rev-vdW-DF2 gives the reaction Sc(acac)3* + H* → Sc(acac)2* + Hacac* on Sc/Si-terminated ScSi(010) (axes c < a < b) (Hacac: acetylacetone (enol), acac: acetylacetonate) a scandium-oxygen distance in the activated complex (bond being broken) of 4.11 angstrom, an O···H distance in the TS geometry (bond making) of 1.32 angstrom, a ν‡ (magnitude of the imaginary frequency, fixed slab) of 1192 cm^-1, a q_ads(TS), net Bader charge of -2.52 e and a ZPE difference between transition state and initial state of -0.02 eV.